| Formula | Space group | Theory | Result |
|---|---|---|---|
| FeAl₂Se₃S | P1 | DFT-HSE06 | calculated least direct gap 3.09 eV |
| C₅H₉Br₄FeN₂ | P2₁ | DFT-HSE06 | calculated least direct gap 3.12 eV |
| Na₃Pd₃IrO₈ | C2/m | DFT-r2SCAN | calculated least direct gap 0.39 eV |
| K₂GeO₃ | Cmc2₁ | DFT-HSE06 | calculated least direct gap 5.03 eV; calculated band gap with spin-orbit coupling 4.92 eV |